| crystal | space group | system | method | mean nearest-neighbour (NN) spacing [Å] | slab thickness between the outermost nuclei [Å] | min. internuclear distance [Å] |
|---|---|---|---|---|---|---|
| ScRbTe2 | P6_3/mmc | (11-20) facet, 8.5 Å thick layer | HSE06 hybrid DFT | 3.015 | 7.289 | 2.777 |
| Al4Ga2La | Cmmm | (100) facet, 10.6 Å thick layer | r2SCAN meta-GGA | 2.682 | 8.832 | 2.448 |
| ordered In0.75Ga0.25As | P3m1 | (11-20) facet, 6.3 Å thick layer | r2SCAN meta-GGA | 2.557 | 4.806 | 2.408 |
| Mo2Nb6Ta | C2/m | (100) facet, 4.9 Å thick layer | r2SCAN meta-GGA | 2.681 | 3.067 | 2.639 |
| Al2GaInP4 | I-42m | (100) facet, 11.1 Å thick layer | HSE06 hybrid DFT | 2.370 | 10.91 | 2.262 |
| Mo4BSi | P4/mcc | (101) facet, 3.7 Å thick layer | r2SCAN meta-GGA | 2.293 | 2.643 | 1.906 |
| SnPb2S2Te | P-3m1 | (10-10) facet, 14.8 Å thick layer | HSE06 hybrid DFT | 2.789 | 13.81 | 2.595 |
| Al2Cs2P2S | C2/m | (010) facet, 4.0 Å thick layer | HSE06 hybrid DFT | 2.592 | 2.815 | 2.233 |
| Ru2MoZr3Si3 | Amm2 | (010) facet, 11.8 Å thick layer | r2SCAN meta-GGA | 2.563 | 10.47 | 2.386 |
| Au5Cu4 | I4/mmm | (001) surface, 5.5 Å film | r2SCAN meta-GGA | 2.579 | 3.863 | 2.476 |
| Pd2AsTe | P21/c | (100) surface, 8.1 Å film | r2SCAN meta-GGA | 2.517 | 6.151 | 2.452 |
| Li2KF3 | I4/mmm | (100) facet, 9.4 Å thick layer | HSE06 hybrid DFT | 2.007 | 7.728 | 1.802 |